Calculated properties

At the HISS level, a manganese dopant on an yttrium site in cubic yttrium(III) oxide in Ia-3 (on Y bonded to 6 O at 2.28 Å on average, magnetization 3 μB per cell at charge +1 and 4 μB per cell at charge 0) (remark: such values missed their lab check) shows a relaxation energy (charge +1, from the geometry of charge 0) of 1.55 eV, a Huang Rhys factor (charge +1, from the geometry of charge 0) of 34, an effective phonon energy (charge +1, along the +1/0 configuration coordinate) of 42 meV, a relaxation energy (charge 0, from the geometry of charge +1) of 1.79 eV, a Huang Rhys factor (charge 0, from the geometry of charge +1) of 51 and an effective phonon energy (charge 0, along the +1/0 configuration coordinate) of 32 meV.
At the DFT-r2SCAN level, a nitrogen dopant on an oxygen site in hexagonal germanium oxide (overall spin moment 1 μB when the defect charge is +2, 2 μB when it is +1, metastable arrangement when it is +1) (remark: it has rearranged away from the named sites; the same atoms are lower as another defect; a lower electronic state was found; such values missed their lab check) shows a relaxation energy (charge +2, from the geometry of charge +1) of 1.60 eV, a Huang Rhys factor (charge +2, from the geometry of charge +1) of 71, an effective phonon energy (charge +2, along the +2/+1 configuration coordinate) of 19 meV, a relaxation energy (charge +1, from the geometry of charge +2) of 1.74 eV, a Huang Rhys factor (charge +1, from the geometry of charge +2) of 96 and an effective phonon energy (charge +1, along the +2/+1 configuration coordinate) of 16 meV.
At the DFT-r2SCAN level, Sn on In's site next to W on In's site in InGaZnO4 in P2/m (with its cations ordered, on the In site with 6 O neighbours at a mean 2.19 Å and the In site with 6 O neighbours at a mean 2.19 Å, net spin 1 μB at charge +3 and 2 μB at charge +2, in a metastable form at charge +3) (remark: the pair isn't bound at some charges; from an extrapolated curve; such values missed their lab check) shows a relaxation energy (charge +2, from the geometry of charge +3) of 0.80 eV and a Huang Rhys factor (charge +2, from the geometry of charge +3) of 20.
According to DFT-r2SCAN, a zirconium dopant on a gallium site neighboring a vacancy on the gallium sublattice in beta-gallia in C2/m (first Ga site 4-coordinate by O, mean 1.84 Å, second Ga site 4-coordinate by O, mean 1.84 Å, spin-only moments 2 μB (charge 0) and 1 μB (charge -1)) (remark: it has rearranged away from the named sites; one charge is never the lowest (negative U); from an extrapolated curve; such values missed their lab check) has a relaxation energy (charge 0, from the geometry of charge -1) of 0.98 eV and a Huang Rhys factor (charge 0, from the geometry of charge -1) of 25.
According to DD-r²SCAN, interstitial Al in α-Al2O3 in R-3c (net spin 1 μB at charge 0 and 0 μB at charge -1, in a metastable form at charge -1) (remark: such values missed their lab check) has a relaxation energy (charge 0, from the geometry of charge -1) of 1.72 eV, a Huang Rhys factor (charge 0, from the geometry of charge -1) of 31, an effective phonon energy (charge 0, along the 0/-1 configuration coordinate) of 48 meV, a relaxation energy (charge -1, from the geometry of charge 0) of 1.73 eV, a Huang Rhys factor (charge -1, from the geometry of charge 0) of 29 and an effective phonon energy (charge -1, along the 0/-1 configuration coordinate) of 53 meV.
According to DD-r²SCAN, a carbon dopant on an oxygen site in ferroelectric orthorhombic hafnium dioxide (O site, CN = 4 (Hf), d_avg = 2.18 Å, M = 0 μB (q = +2), 1 μB (q = +1), metastable at q = +2) (remark: a lower electronic state was found; such values missed their lab check) has a relaxation energy (charge +2, from the geometry of charge +1) of 1.42 eV, a Huang Rhys factor (charge +2, from the geometry of charge +1) of 44, an effective phonon energy (charge +2, along the +2/+1 configuration coordinate) of 28 meV, a relaxation energy (charge +1, from the geometry of charge +2) of 1.49 eV, a Huang Rhys factor (charge +1, from the geometry of charge +2) of 44 and an effective phonon energy (charge +1, along the +2/+1 configuration coordinate) of 30 meV.
According to DD-r²SCAN, a fluorine dopant on an arsenic site in zinc blende gallium(III) arsenide (total magnetic moment 1 μB for q = +1 and 0 μB for q = 0) (remark: one charge is never the lowest (negative U); it has rearranged away from the named sites; such values missed their lab check) has a relaxation energy (charge 0, from the geometry of charge +1) of 0.82 eV.
At the DFT-HSE06 level, an indium dopant on a zinc site neighboring a vacancy on the zinc sublattice in wurtzite zinc(II) oxide (total magnetic moment 2 μB for q = +1 and 1 μB for q = 0) (remark: such values missed their lab check) shows a relaxation energy (charge +1, from the geometry of charge 0) of 0.63 eV, a Huang Rhys factor (charge +1, from the geometry of charge 0) of 20, an effective phonon energy (charge +1, along the +1/0 configuration coordinate) of 25 meV, a relaxation energy (charge 0, from the geometry of charge +1) of 0.76 eV, a Huang Rhys factor (charge 0, from the geometry of charge +1) of 21 and an effective phonon energy (charge 0, along the +1/0 configuration coordinate) of 30 meV.
At the HISS level, an arsenic dopant on a nitrogen site in wurtzite aluminium nitride in P6_3mc (total magnetic moment 1 μB for q = +3 and 2 μB for q = +2) (remark: the spin is unsure; a lower electronic state was found; such values missed their lab check) shows a relaxation energy (charge +3, from the geometry of charge +2) of 1.38 eV and a relaxation energy (charge +2, from the geometry of charge +3) of 2.87 eV.
At the DFT-r2SCAN level, a phosphorus dopant on a carbon site neighboring a phosphorus dopant on a silicon site in 4H-carborundum (C_h–Si_k site pair, total magnetization 0 μ_B (q = +2) and 1 μ_B (q = +1)) (remark: one charge is never the lowest (negative U); the pair isn't bound at some charges; from an extrapolated curve; such values missed their lab check) shows a relaxation energy (charge +1, from the geometry of charge +2) of 0.47 eV and a Huang Rhys factor (charge +1, from the geometry of charge +2) of 10.
At the DFT-HSE06 level, carbon at a substitutional site neighboring fluorine at an interstitial site in diamond cubic elemental silicon (total magnetic moment 0 μB for q = +1 and 1 μB for q = 0) (remark: one charge is never the lowest (negative U); from an extrapolated curve; such values missed their lab check) shows a relaxation energy (charge 0, from the geometry of charge +1) of 0.10 eV and a Huang Rhys factor (charge 0, from the geometry of charge +1) of 4.3.
According to DFT-HSE06, a tantalum dopant on a hafnium site in ordered Hf0.5Zr0.5O2 in Pc (total magnetic moment 0 μB for q = +1 and 1 μB for q = 0) (remark: such values missed their lab check) has a relaxation energy (charge +1, from the geometry of charge 0) of 0.93 eV, a Huang Rhys factor (charge +1, from the geometry of charge 0) of 17, an effective phonon energy (charge +1, along the +1/0 configuration coordinate) of 48 meV, a relaxation energy (charge 0, from the geometry of charge +1) of 0.84 eV, a Huang Rhys factor (charge 0, from the geometry of charge +1) of 16 and an effective phonon energy (charge 0, along the +1/0 configuration coordinate) of 46 meV.
According to DFT-HSE06, a tin dopant on an indium site neighboring a vacancy on the oxygen sublattice in bixbyite indium sesquioxide (on In bonded to 6 O at 2.19 Å on average, magnetization 1 μB per cell at charge +2 and 0 μB per cell at charge +1) (remark: one charge is never the lowest (negative U); the pair isn't bound at some charges; from an extrapolated curve; such values missed their lab check) has a relaxation energy (charge +1, from the geometry of charge +2) of 0.59 eV and a Huang Rhys factor (charge +1, from the geometry of charge +2) of 21.
According to r²SCAN+rVV10 with HSE06 band edges, Fe on Ga's site in zinc-blende GaSb in F-43m (remark: an unsure finite-size correction; unreliable, as a larger cell changes the relaxation energy greatly; this method missed its lab check on levels) has a relaxation energy (electron capture at charge 0) of 0.09 eV.
According to DD-r²SCAN, Pt on Ga's site in zinc-blende GaP in F-43m (net spin 1 μB at charge -2 and 0 μB at charge -3) (remark: such values missed their lab check) has a relaxation energy (charge -2, from the geometry of charge -3) of 0.19 eV, a Huang Rhys factor (charge -2, from the geometry of charge -3) of 11, an effective phonon energy (charge -2, along the -2/-3 configuration coordinate) of 16 meV, a relaxation energy (charge -3, from the geometry of charge -2) of 0.17 eV, a Huang Rhys factor (charge -3, from the geometry of charge -2) of 10 and an effective phonon energy (charge -3, along the -2/-3 configuration coordinate) of 15 meV.
According to DFT-HSE06, C on N's site next to a vacancy of N in β-Si3N4 in P63/m (on the N site with 3 Si neighbours at a mean 1.74 Å and the N site with 3 Si neighbours at a mean 1.74 Å, net spin 0 μB at charge -2 and 1 μB at charge -3) (remark: the pair isn't bound at some charges; such values missed their lab check) has a relaxation energy (charge -2, from the geometry of charge -3) of 0.90 eV, a Huang Rhys factor (charge -2, from the geometry of charge -3) of 15, an effective phonon energy (charge -2, along the -2/-3 configuration coordinate) of 54 meV, a relaxation energy (charge -3, from the geometry of charge -2) of 0.79 eV, a Huang Rhys factor (charge -3, from the geometry of charge -2) of 13 and an effective phonon energy (charge -3, along the -2/-3 configuration coordinate) of 50 meV.